Calculations on Zn at the Sb position in Sb₄Se₃S₃ [Pmc2₁] with the study of a defect (r2SCAN+rVV10, against HSE06's band edges) yield a defect formation energy for a midgap Fermi level, minimized over the allowed atomic chemical potentials of 0.77 eV. Calculations on Cl in an interstitial position in Cd₄SeS₃ [Pmn2₁] with the study of a defect (r2SCAN, against HSE06's band edges, with one trapped carrier's self-interaction removed) yield a defect formation energy for a midgap Fermi level, minimized over the allowed atomic chemical potentials of 2.16 eV and an interstitial E_f at EF = Eg/2 (elemental chemical potential) of 0.86 eV. Calculations on vanadium at the In position in InAs with the study of a defect (r2SCAN+rVV10, against HSE06's band edges) yield a defect formation energy for a midgap Fermi level, minimized over the allowed atomic chemical potentials of 1.24 eV. Calculations on H in an interstitial position in NaNbSe₂ [P6₃/mmc] with the study of a defect (r2SCAN+rVV10, against HSE06's band edges) yield a defect formation energy for a midgap Fermi level, minimized over the allowed atomic chemical potentials of 1.22 eV. With the study of a defect (r2SCAN+rVV10, against HSE06's band edges), we obtain for Sr at the Sb position in Sb₁₆Se₂₁S₃ [P1̄] a defect formation energy for a midgap Fermi level, minimized over the allowed atomic chemical potentials of 0.49 eV. With the study of a defect (r2SCAN, against HSE06's band edges), we obtain for Cl in an interstitial position in SrLaAl₃O₇ [Cmm2] a defect formation energy for a midgap Fermi level, minimized over the allowed atomic chemical potentials of 2.30 eV and an E_f(Cl_i) at EF = E_VBM + Eg/2 with μ_Cl at its elemental value of 0.62 eV. Calculations on N on O's site in Bi2O2Te [I4/mmm] with the study of a defect (r2SCAN, against HSE06's band edges) yield a defect formation energy for a midgap Fermi level, minimized over the allowed atomic chemical potentials of 1.96 eV. Calculations on S in an interstitial position in Th3P4-type Zr₃N₄ with the study of a defect (r2SCAN, against HSE06's band edges) yield a defect formation energy for a midgap Fermi level, minimized over the allowed atomic chemical potentials of 7.60 eV and an interstitial E_f at EF = Eg/2 (elemental chemical potential) of 5.98 eV. With the study of a defect (r2SCAN, against HSE06's band edges), we obtain for Cu in an interstitial position in WO₃ [P2₁/c] a defect formation energy for a midgap Fermi level, minimized over the allowed atomic chemical potentials of -0.76 eV and an interstitial E_f at EF = Eg/2 (elemental chemical potential) of -0.76 eV. Calculations on Pd at the Sn position in CdSnSbP [Cc] with the study of a defect (r2SCAN+rVV10, against HSE06's band edges) yield a defect formation energy for a midgap Fermi level, minimized over the allowed atomic chemical potentials of 2.18 eV. With the study of a defect (r2SCAN+rVV10, against HSE06's band edges), we obtain for P at the S position in SrSI [C2/m] a defect formation energy for a midgap Fermi level, minimized over the allowed atomic chemical potentials of 3.79 eV. With the study of a defect (r2SCAN, against HSE06's band edges), we obtain for Mo at the Zr position in monoclinic ZrO₂ a defect formation energy for a midgap Fermi level, minimized over the allowed atomic chemical potentials of 0.63 eV.